{"formula": "gas-phase dissociative ionization e⁻ + GeCl2(py) → GeCl2 + pyridine⁺ + 2 e⁻", "case": "py: pyridine", "xc": "r²SCAN-D4//ωB97X-D3(BJ)", "remark": "not checked against measurements", "0 K thermochemical limit for the reaction [eV]": 9.84}
{"formula": "the gas-phase dissociative electron attachment e⁻ + GaMe(OH)2 → Ga(OH)2 + CH3⁻", "xc": "B2GP-PLYP-D3(BJ)//ωB97X-D3(BJ)", "remark": "not checked against measurements", "0 K thermochemical limit for the reaction [eV]": 3.25}
{"formula": "the gas-phase ion-pair formation e⁻ + GaF2(NH2) → GaF(NH2)⁺ + F⁻ + e⁻", "xc": "PBE0-D3(BJ)//ωB97X-D3(BJ)", "remark": "not checked against measurements", "0 K thermochemical limit for the reaction [eV]": 9.90}
{"formula": "the gas-phase ion-pair formation e⁻ + TeOF → TeF⁺ + O⁻ + e⁻", "xc": "r²SCAN-D4//ωB97X-D3(BJ)", "remark": "not checked against measurements", "0 K thermochemical limit for the reaction [eV]": 11.76}
{"formula": "electron-induced heterolytic cleavage GeCl₂(OH)₂ → GeCl(OH)₂⁺ + Cl⁻ in the gas phase", "xc": "r²SCAN-D4//ωB97X-D3(BJ)", "remark": "not checked against measurements", "0 K thermochemical limit for the reaction [eV]": 8.42}
{"formula": "gas-phase ion-pair formation e⁻ + AlMe3(OH2) → AlMe2(OH2)⁺ + CH3⁻ + e⁻", "xc": "B2GP-PLYP-D3(BJ)//ωB97X-D3(BJ)", "remark": "not checked against measurements", "0 K thermochemical limit for the reaction [eV]": 8.54}
{"formula": "the gas-phase ion-pair formation e⁻ + Ga(OiPr) → Ga⁺ + OiPr⁻ + e⁻", "xc": "ωB97M-V//ωB97X-D3(BJ)", "remark": "not checked against measurements", "0 K thermochemical limit for the reaction [eV]": 8.29}
{"formula": "electron-induced heterolytic cleavage SiCl₃(OSiH₃) → SiCl₂(OSiH₃)⁺ + Cl⁻ in the gas phase", "xc": "CCSD(T)//ωB97X-D3(BJ)", "remark": "not checked against measurements", "0 K thermochemical limit for the reaction [eV]": 8.56}